cubic K3SeF (Pm-3m, no. 221) / r2SCAN+rVV10 / electron density-of-states effective mass: 0.32 m0 / CB effective density of states at 300 K: 4.5e+18 cm⁻³ / energy separation to the next conduction band: 1.16 eV / mh*: 1.7 m0 / m*_DOS,h: 4.1 m0 / 300 K effective density of valence-band states NV: 2.1e+20 cm⁻³
orthorhombic HgHoCsTe3 (Cmcm, no. 63) / r2SCAN+rVV10 / electron density-of-states effective mass: 0.39 m0 / CB effective density of states at 300 K: 6.1e+18 cm⁻³ / energy separation to the next conduction band: 0.45 eV / mh*: 0.42 m0 / m*_DOS,h: 0.66 m0 / 300 K effective density of valence-band states NV: 1.4e+19 cm⁻³
monoclinic NbCaRbS4 (P2_1/m, no. 11) / r2SCAN+rVV10 / electron density-of-states effective mass: 1.8 m0 / CB effective density of states at 300 K: 6.3e+19 cm⁻³ / energy separation to the next conduction band: 0.22 eV / mh*: 1.5 m0 / m*_DOS,h: 3.4 m0 / 300 K effective density of valence-band states NV: 1.6e+20 cm⁻³
trigonal ordered LiI0.5Br0.5 (P3m1, no. 156) / r2SCAN+rVV10 / electron density-of-states effective mass: 0.40 m0 / CB effective density of states at 300 K: 6.4e+18 cm⁻³ / energy separation to the next conduction band: 1.73 eV / mh*: 1.6 m0 / m*_DOS,h: 4.0 m0 / 300 K effective density of valence-band states NV: 2e+20 cm⁻³